{"formula": "gas-phase reaction Zr2Br8 → 2 ZrBr4", "xc": "r2SCAN-D4//PBE0-D3(BJ)", "remark": "not checked against measurements", "dissociation enthalpy at 298 K [kJ/mol]": 22.8}
{"formula": "the gas-phase reaction [GaCl2(SMe)]2 → 2 GaCl2(SMe)", "xc": "ωB97M(2)//PBE0-D3(BJ)", "remark": "not checked against measurements", "dissociation enthalpy at 298 K [kJ/mol]": 159.4}
{"formula": "gas-phase reaction [Sn(NEtMe)2]2 → 2 Sn(NEtMe)2", "xc": "ωB97M(2)//PBE0-D3(BJ)", "remark": "not checked against measurements", "dissociation enthalpy at 298 K [kJ/mol]": 131.5}
{"formula": "the gas-phase reaction [BCl2(NMe2)]2 → 2 BCl2(NMe2)", "xc": "ωB97M-V//PBE0-D3(BJ)", "remark": "not checked against measurements", "dissociation enthalpy at 298 K [kJ/mol]": 67.5, "Gibbs energy of reaction at 298 K and 1 bar [kJ/mol]": -3, "Gibbs energy of reaction at 500 K and 1 bar [kJ/mol]": -50, "Gibbs energy of reaction at 700 K and 1 bar [kJ/mol]": -96}
{"formula": "gas-phase reaction [Ba(OEt)2]2 → 2 Ba(OEt)2", "xc": "PBE0-D3(BJ)", "remark": "not checked against measurements", "dissociation enthalpy at 298 K [kJ/mol]": 196.1, "reaction entropy at 298 K and 1 bar [J/(mol K)]": 211}
{"formula": "the gas-phase reaction [Ba(NEtMe)2]2 → 2 Ba(NEtMe)2", "xc": "ωB97M-V//PBE0-D3(BJ)", "remark": "not checked against measurements", "dissociation enthalpy at 298 K [kJ/mol]": 220.1, "Gibbs energy of reaction at 298 K and 1 bar [kJ/mol]": 156, "Gibbs energy of reaction at 500 K and 1 bar [kJ/mol]": 111, "Gibbs energy of reaction at 700 K and 1 bar [kJ/mol]": 67}
{"formula": "gas-phase reaction [AgEt]2 → 2 AgEt", "xc": "ωB97M-V//PBE0-D3(BJ)", "remark": "not checked against measurements", "dissociation enthalpy at 298 K [kJ/mol]": 74.7, "Gibbs energy of reaction at 298 K and 1 bar [kJ/mol]": 32, "Gibbs energy of reaction at 500 K and 1 bar [kJ/mol]": -1, "Gibbs energy of reaction at 700 K and 1 bar [kJ/mol]": -33}
{"formula": "gas-phase reaction [SiH2]2 → 2 SiH2", "xc": "ωB97M(2)//PBE0-D3(BJ)", "remark": "not checked against measurements", "dissociation enthalpy at 298 K [kJ/mol]": 244.4}
{"formula": "the gas-phase reaction [Ti(NH2)4]2 → 2 Ti(NH2)4", "xc": "CCSD(T)//PBE0-D3(BJ)", "remark": "not checked against measurements", "dissociation enthalpy at 298 K [kJ/mol]": 128.3}
{"formula": "gas-phase reaction [GaMe3]2 → 2 GaMe3", "xc": "CCSD(T)//PBE0-D3(BJ)", "dissociation enthalpy at 298 K [kJ/mol]": 28.2}
{"formula": "gas-phase reaction [AlMe2(OEt)]2 → 2 AlMe2(OEt)", "xc": "CCSD(T)//PBE0-D3(BJ)", "remark": "not checked against measurements", "dissociation enthalpy at 298 K [kJ/mol]": 252.8}
{"formula": "gas-phase reaction [Ca(NH2)2]2 → 2 Ca(NH2)2", "xc": "CCSD(T)//PBE0-D3(BJ)", "remark": "not checked against measurements", "dissociation enthalpy at 298 K [kJ/mol]": 316.1}
{"formula": "the gas-phase reaction Al2(C2H5)6 → 2 Al(C2H5)3", "xc": "CCSD(T)//PBE0-D3(BJ)", "remark": "not checked against measurements", "dissociation enthalpy at 298 K [kJ/mol]": 91.8}
{"formula": "gas-phase reaction [GaMe2(NEt2)]2 → 2 GaMe2(NEt2)", "xc": "PBE0-D3(BJ)", "remark": "not checked against measurements", "dissociation enthalpy at 298 K [kJ/mol]": 181.8, "reaction entropy at 298 K and 1 bar [J/(mol K)]": 252}
{"formula": "gas-phase reaction [ScBr3]2 → 2 ScBr3", "xc": "ωB97M-V//PBE0-D3(BJ)", "remark": "not checked against measurements", "dissociation enthalpy at 298 K [kJ/mol]": 189.0, "Gibbs energy of reaction at 298 K and 1 bar [kJ/mol]": 136, "Gibbs energy of reaction at 500 K and 1 bar [kJ/mol]": 97, "Gibbs energy of reaction at 700 K and 1 bar [kJ/mol]": 58}
{"formula": "gas-phase reaction [CoBr2]2 → 2 CoBr2", "xc": "ωB97M-V//PBE0-D3(BJ)", "remark": "not checked against measurements; spin-contaminated; a ground state's spin is unsure", "dissociation enthalpy at 298 K [kJ/mol]": 120.4, "Gibbs energy of reaction at 298 K and 1 bar [kJ/mol]": 76, "Gibbs energy of reaction at 500 K and 1 bar [kJ/mol]": 43, "Gibbs energy of reaction at 700 K and 1 bar [kJ/mol]": 9}
{"formula": "gas-phase reaction Rh2Cl6 → 2 RhCl3", "xc": "r2SCAN+rVV10//PBE0-D3(BJ)", "remark": "not checked against measurements; a ground state's spin is unsure", "dissociation enthalpy at 298 K [kJ/mol]": 182.7}
{"formula": "the gas-phase reaction [Zr(OEt)4]2 → 2 Zr(OEt)4", "xc": "ωB97M(2)//PBE0-D3(BJ)", "remark": "not checked against measurements", "dissociation enthalpy at 298 K [kJ/mol]": 158.1}
{"formula": "gas-phase reaction [Y(vinyl)3]2 → 2 Y(vinyl)3", "xc": "ωB97M(2)//PBE0-D3(BJ)", "remark": "not checked against measurements", "dissociation enthalpy at 298 K [kJ/mol]": 212.1}
{"formula": "the gas-phase reaction [Zn(CF3)2]2 → 2 Zn(CF3)2", "xc": "r2SCAN-D4//PBE0-D3(BJ)", "remark": "not checked against measurements; the dimer is a loose pair", "dissociation enthalpy at 298 K [kJ/mol]": 49.4}
{"formula": "gas-phase reaction [Ga(SMe)3]2 → 2 Ga(SMe)3", "xc": "ωB97M-V//PBE0-D3(BJ)", "remark": "not checked against measurements", "dissociation enthalpy at 298 K [kJ/mol]": 118.8, "Gibbs energy of reaction at 298 K and 1 bar [kJ/mol]": 56, "Gibbs energy of reaction at 500 K and 1 bar [kJ/mol]": 17, "Gibbs energy of reaction at 700 K and 1 bar [kJ/mol]": -21}
{"formula": "gas-phase reaction [Ga(OSiMe3)3]2 → 2 Ga(OSiMe3)3", "xc": "ωB97M(2)//PBE0-D3(BJ)", "remark": "not checked against measurements", "dissociation enthalpy at 298 K [kJ/mol]": 234.2}
{"formula": "gas-phase reaction [AlMeCl2]2 → 2 AlMeCl2", "xc": "PBE0-D3(BJ)", "dissociation enthalpy at 298 K [kJ/mol]": 132.6, "reaction entropy at 298 K and 1 bar [J/(mol K)]": 175}
{"formula": "gas-phase reaction [La(OSiMe3)3]2 → 2 La(OSiMe3)3", "xc": "PBE0-D3(BJ)", "remark": "not checked against measurements", "dissociation enthalpy at 298 K [kJ/mol]": 247.3, "reaction entropy at 298 K and 1 bar [J/(mol K)]": 226}